DFT results

1. initially bare amorphous HfO2, then modified (O replaced by 2 F: 7.5 per nm²), recoil ejection of HfF from the surface, kick along the outward normal to the group HfF as a whole, which has 6 Hf-F bonds to the surface and whose Hf lies 1.82 Å below the highest atom, 1.19 nm² cell at 0 K, one trajectory after a recoil of 8.571 eV, the departing fragment being the kicked atoms with any ligands that hung on them, less any that have broken away: r2SCAN molecular dynamics (remark: may be off, as the trajectory didn't conserve energy well; a learned potential made the glass) local magnetic moment of the ejected fragment (atomic spheres) at 20.04 fs 0.00 μ_B, local magnetic moment of the ejected fragment (atomic spheres) at 41.04 fs 0.00 μ_B, local magnetic moment of the ejected fragment (atomic spheres) at 69.59 fs 0.00 μ_B, local magnetic moment of the ejected fragment (atomic spheres) at 119.34 fs 0.00 μ_B, local magnetic moment of the ejected fragment (atomic spheres) at 179.34 fs 0.00 μ_B, local magnetic moment of the ejected fragment (atomic spheres) at 248.34 fs 0.00 μ_B
2. reconstructed amorphous InGaZnO4 with OH, plus 1.7 HCl per nm², recoil ejection of GaCl from the surface, centre-of-mass kick of 9.045 eV on GaCl along the outward normal, anchored by 3 Ga-O bonds, Ga 1.71 Å under the highest atom, 1.16 nm² cell, 0 K, one trajectory, fragment defined as the kicked atoms plus attached ligands, excluding any that came off: r2SCAN molecular dynamics (remark: may be off, as the trajectory didn't conserve energy well; a learned potential made the glass) local magnetic moment of the ejected fragment (atomic spheres) at 181.3 fs 0.00 μ_B, local magnetic moment of the ejected fragment (atomic spheres) at 238.68 fs 0.00 μ_B, local magnetic moment of the ejected fragment (atomic spheres) at 339.18 fs 0.00 μ_B, local magnetic moment of the ejected fragment (atomic spheres) at 442.68 fs 0.00 μ_B
3. fluorinated monoclinic ZrO2(-111) with 18.0 × 10¹⁴ F atoms/cm², recoil ejection of ZrF from the surface, E_kick = 17.5 eV away from the surface along its normal, on ZrF as a whole incl. bridging ligands, single run, 3 Zr-O, 3 Zr-F and 1 F-Zr anchoring bonds, Zr 2.30 Å below the topmost atom, 1.33 nm² cell, 0 K, fragment tracked as kicked atoms with attached ligands, dissociated ones removed: r2SCAN molecular dynamics (remark: may be off, as the trajectory didn't conserve energy well) local magnetic moment of the ejected fragment (atomic spheres) at 94.34 fs 0.00 μ_B, local magnetic moment of the ejected fragment (atomic spheres) at 121.93 fs 0.00 μ_B, local magnetic moment of the ejected fragment (atomic spheres) at 156.41 fs 0.00 μ_B, local magnetic moment of the ejected fragment (atomic spheres) at 216.1 fs 0.00 μ_B, local magnetic moment of the ejected fragment (atomic spheres) at 278.72 fs 0.00 μ_B, local magnetic moment of the ejected fragment (atomic spheres) at 326.72 fs 0.00 μ_B
4. clean Mo(110) + 1.2 S/nm², recoil ejection of MoS from the surface, outward-normal kick to the whole MoS group incl. shared ligands, 10 Mo-Mo and 3 S-Mo bonds to the surface, Mo 1.66 Å below the highest atom, 0.84 nm² cell, 0 K, single trajectory at 10.77 eV recoil, departing fragment = kicked atoms plus ligands still attached, minus any that broke away: r2SCAN molecular dynamics local magnetic moment of the ejected fragment (atomic spheres) at 14.31 fs 0.00 μ_B, local magnetic moment of the ejected fragment (atomic spheres) at 28.76 fs 1.61 μ_B, local magnetic moment of the ejected fragment (atomic spheres) at 47.12 fs 2.47 μ_B, local magnetic moment of the ejected fragment (atomic spheres) at 69.28 fs 2.82 μ_B, local magnetic moment of the ejected fragment (atomic spheres) at 101.69 fs 3.98 μ_B, local magnetic moment of the ejected fragment (atomic spheres) at 169.54 fs 4.51 μ_B
5. clean W(110) + 7.1 F/nm², recoil ejection of W from the surface, kick along the outward normal to the W atom, which has 10 W-W and 2 W-F bonds to the surface and lies 1.55 Å below the highest atom, 0.85 nm² cell at 0 K, one trajectory after a recoil of 11.98 eV, the departing fragment being the kicked atoms with any ligands that hung on them, less any that have broken away: r2SCAN molecular dynamics local magnetic moment of the ejected fragment (atomic spheres) at 169.57 fs 3.80 μ_B, local magnetic moment of the ejected fragment (atomic spheres) at 231.68 fs 3.86 μ_B, local magnetic moment of the ejected fragment (atomic spheres) at 316.67 fs 3.89 μ_B
6. β-Si3N4(0001) with 6.0 NH2 and 6.0 NH per nm², then modified (added HF: 0.7 per nm²), recoil ejection of SiF(NH2) from the surface, kick along the outward normal to the group SiF(NH2) as a whole, which has 2 Si-N bonds to the surface and whose Si lies 1.57 Å below the highest atom, 1.50 nm² cell at 0 K, one trajectory after a recoil of 13.35 eV, the departing fragment being the kicked atoms with any ligands that hung on them, less any that have broken away: r2SCAN molecular dynamics (remark: may be off, as the trajectory didn't conserve energy well) local magnetic moment of the ejected fragment (atomic spheres) at 8.34 fs 0.00 μ_B, local magnetic moment of the ejected fragment (atomic spheres) at 17.97 fs 0.00 μ_B, local magnetic moment of the ejected fragment (atomic spheres) at 30.47 fs 0.00 μ_B, local magnetic moment of the ejected fragment (atomic spheres) at 49.58 fs 0.00 μ_B, local magnetic moment of the ejected fragment (atomic spheres) at 79.58 fs 0.00 μ_B, local magnetic moment of the ejected fragment (atomic spheres) at 126.02 fs 0.00 μ_B